Simulation summary

r²SCAN+rVV10 run on hydroxylated m-HfO2(-111) (2.3 terminal and 2.3 bridging OH nm⁻²) after exchange of 1.5 OH nm⁻² for Cl, 1.31 nm² supercell finished: mean Bader charge before the modification (surface Hf bonded to 1 Cl of the added atoms) = 2.72 e, mean Bader charge after the modification (surface Hf bonded to 1 Cl of the added atoms) = 2.69 e, mean length of the intact back bonds to O before the modification (surface Hf bonded to 1 Cl of the added atoms) = 2.174 Å, mean length of the intact back bonds to O after the modification (surface Hf bonded to 1 Cl of the added atoms) = 2.147 Å
r²SCAN+rVV10 run on initially bare surface of amorphous InGaZnO4 with sulfur replacing 6.0 oxygen atoms per square nanometer, 1.16 nm² supercell (remark: a rebuilt layer, which a real surface needn't reach; one patch of a glass that a learned potential made) finished: mean Bader charge before the modification (surface In bonded to 1 S of the added atoms) = 1.93 e, mean Bader charge after the modification (surface In bonded to 1 S of the added atoms) = 1.84 e, mean length of the intact back bonds to O before the modification (surface In bonded to 1 S of the added atoms) = 2.139 Å, mean length of the intact back bonds to O after the modification (surface In bonded to 1 S of the added atoms) = 2.172 Å
r²SCAN+rVV10 run on amorphous Al2O3 with F (rearranged, 7.2 HF adsorbed per nm²), 1.11 nm² supercell (remark: a rebuilt layer, which a real surface needn't reach; one patch of a glass that a learned potential made) finished: mean Bader charge before the modification (lifted surface O bonded to 2 H of the added atoms) = -1.71 e, mean Bader charge after the modification (lifted surface O bonded to 2 H of the added atoms) = -1.26 e, mean length of the intact back bonds to Al before the modification (lifted surface O bonded to 2 H of the added atoms) = 1.831 Å, mean length of the intact back bonds to Al after the modification (lifted surface O bonded to 2 H of the added atoms) = 1.984 Å
r²SCAN+rVV10 run on initially clean, siloxane-terminated α-quartz SiO2(0001) with 2.8 O/nm² replaced by Cl (2 Cl per O), 1.44 nm² supercell (remark: a rebuilt layer, which a real surface needn't reach) finished: mean Bader charge before the modification (lifted surface Si bonded to 2 Cl of the added atoms) = 3.35 e, mean Bader charge after the modification (lifted surface Si bonded to 2 Cl of the added atoms) = 3.22 e, mean length of the intact back bonds to O before the modification (lifted surface Si bonded to 2 Cl of the added atoms) = 1.610 Å, mean length of the intact back bonds to O after the modification (lifted surface Si bonded to 2 Cl of the added atoms) = 1.611 Å
r²SCAN+rVV10 run on initially clean Si(100)-p(2×2) with buckled dimers after adsorption of 10.2 Br atoms per nm², 1.18 nm² supercell (remark: a rebuilt layer, which a real surface needn't reach) finished: mean Bader charge before the modification (lifted surface Si bonded to 3 Br of the added atoms) = -0.36 e, mean Bader charge after the modification (lifted surface Si bonded to 3 Br of the added atoms) = 1.95 e
r²SCAN+rVV10 run on AlN(10-10), with one OH on each top Al and one H on each top N, after adsorbing 2.2 HF per nm², 0.93 nm² supercell (remark: a rebuilt layer, which a real surface needn't reach; the starting surface has a lower form) finished: mean Bader charge before the modification (lifted surface N bonded to 1 H of the added atoms) = -2.09 e, mean Bader charge after the modification (lifted surface N bonded to 1 H of the added atoms) = -1.27 e, mean length of the intact back bonds to Al before the modification (lifted surface N bonded to 1 H of the added atoms) = 1.896 Å, mean length of the intact back bonds to Al after the modification (lifted surface N bonded to 1 H of the added atoms) = 1.920 Å
r²SCAN+rVV10 run on fluorinated monoclinic-phase ZrO2(001), 7.5 bridging F per nm², after adsorbing 5.6 HF per nm², 1.07 nm² supercell (remark: a rebuilt layer, which a real surface needn't reach) finished: mean Bader charge before the modification (surface O bonded to 1 H of the added atoms) = -1.19 e, mean Bader charge after the modification (surface O bonded to 1 H of the added atoms) = -1.25 e, mean length of the intact back bonds to Zr before the modification (surface O bonded to 1 H of the added atoms) = 1.951 Å, mean length of the intact back bonds to Zr after the modification (surface O bonded to 1 H of the added atoms) = 2.105 Å
r²SCAN+rVV10 run on initially bare Al(110), after adsorbing 8.9 I per nm², 0.90 nm² cell (remark: a rebuilt layer, which a real surface needn't reach) finished: mean Bader charge before the modification (surface Al bonded to 1 I of the added atoms) = -0.07 e, mean Bader charge after the modification (surface Al bonded to 1 I of the added atoms) = 0.36 e, mean length of the intact back bonds to Al before the modification (surface Al bonded to 1 I of the added atoms) = 2.788 Å, mean length of the intact back bonds to Al after the modification (surface Al bonded to 1 I of the added atoms) = 2.780 Å